Task: estimate the r2SCAN+rVV10 result for CuIn$_{2}$Se$_{3}$S [P1, #1].
Answer: reflectivity at 450 nm 29 %, reflectivity at 550 nm 19 %, reflectivity at 633 nm 15 % and reflectivity at 650 nm 15 %

Task: estimate the r²SCAN result for Sc2MoMn [P4mm].
Answer: reflectivity at 450 nm 50 %, reflectivity at 550 nm 52 %, reflectivity at 633 nm 53 % and reflectivity at 650 nm 54 %

Q: What does r²SCAN give for Zr$_{4}$CuAl [I422, #97]?
A: The reflectivity at 450 nm is 58 %, the reflectivity at 550 nm is 61 %, the reflectivity at 633 nm is 60 % and the reflectivity at 650 nm is 61 %.

Task: estimate the r2SCAN+rVV10 result for La$_{3}$Y$_{5}$Se$_{8}$ [R$\bar{3}$m, #166].
Answer: reflectivity at 450 nm 17 %, reflectivity at 550 nm 44 %, reflectivity at 633 nm 60 % and reflectivity at 650 nm 63 %

Q: What does r²SCAN give for CaMg14Si [Amm2]?
A: The reflectivity at 450 nm is 85 %, the reflectivity at 550 nm is 85 %, the reflectivity at 633 nm is 85 % and the reflectivity at 650 nm is 85 %.

Task: estimate the r²SCAN result for Ca$_{2}$Ir$_{3}$Sn [R$\bar{3}$m, #166].
Answer: reflectivity at 450 nm 55 %, reflectivity at 550 nm 66 %, reflectivity at 633 nm 71 % and reflectivity at 650 nm 71 %

Q: What does r²SCAN give for Ca$_{2}$Ir$_{4}$Ga$_{3}$Sn [P$\bar{4}$m2, #115]?
A: The reflectivity at 450 nm is 56 %, the reflectivity at 550 nm is 62 %, the reflectivity at 633 nm is 61 % and the reflectivity at 650 nm is 60 %.

Q: What does r²SCAN give for DyVB$_{4}$ [Pbam, #55]?
A: The reflectivity at 450 nm is 45 %, the reflectivity at 550 nm is 46 %, the reflectivity at 633 nm is 47 % and the reflectivity at 650 nm is 48 %.

Q: What does r²SCAN give for ZrMoGa [Imma, #74]?
A: The reflectivity at 450 nm is 57 %, the reflectivity at 550 nm is 57 %, the reflectivity at 633 nm is 60 % and the reflectivity at 650 nm is 60 %.

Q: What does r2SCAN+rVV10 give for BaSr2MgO [P4/mmm]?
A: The reflectivity at 450 nm is 39 %, the reflectivity at 550 nm is 34 %, the reflectivity at 633 nm is 37 % and the reflectivity at 650 nm is 39 %.

Q: What does r²SCAN give for Sc4PdCu2Al [R-3m]?
A: The reflectivity at 450 nm is 42 %, the reflectivity at 550 nm is 44 %, the reflectivity at 633 nm is 47 % and the reflectivity at 650 nm is 48 %.

Task: estimate the r2SCAN+rVV10 result for SrLa$_{2}$Te$_{3}$ [Immm, #71].
Answer: reflectivity at 450 nm 17 %, reflectivity at 550 nm 9 %, reflectivity at 633 nm 18 % and reflectivity at 650 nm 21 %

Q: What does r²SCAN give for Hf$_{2}$CuSi$_{2}$ [C2/m, #12]?
A: The reflectivity at 450 nm is 46 %, the reflectivity at 550 nm is 49 %, the reflectivity at 633 nm is 49 % and the reflectivity at 650 nm is 50 %.

Q: What does r²SCAN give for MgPd$_{4}$Al$_{3}$ [P4/mmm, #123]?
A: The reflectivity at 450 nm is 20 %, the reflectivity at 550 nm is 59 %, the reflectivity at 633 nm is 86 % and the reflectivity at 650 nm is 89 %.

Q: What does r²SCAN give for Mg$_{8}$PdZn$_{2}$ [C2/m, #12]?
A: The reflectivity at 450 nm is 81 %, the reflectivity at 550 nm is 80 %, the reflectivity at 633 nm is 80 % and the reflectivity at 650 nm is 80 %.

Task: estimate the r²SCAN result for LaY3Cu4 [P4/mmm].
Answer: reflectivity at 450 nm 34 %, reflectivity at 550 nm 42 %, reflectivity at 633 nm 47 % and reflectivity at 650 nm 50 %